Computed values

A nitrogen–nitrogen defect pair (N_O–N_O) in monoclinic HfO2 [P2_1/c, #14] (charge +2, spin 1, on the O site with 3 Hf at a mean 2.08 Å and the O site with 3 Hf at a mean 2.08 Å, about C1 symmetry, nucleus: Hf with 6 O at 2.03 to 2.27 Å and 1 N at 2.33 Å, 3.11 Å from the atom with the most spin, mean of 2 alike) was studied in r2SCAN on HSE06 geometries (remark: the isotropic part lacks core polarization), where its isotropic ¹⁷⁷Hf hyperfine coupling a equals 32.8 MHz and its axial ¹⁷⁷Hf hyperfine coupling b (A∥ = a + 2b) equals 2.98 MHz.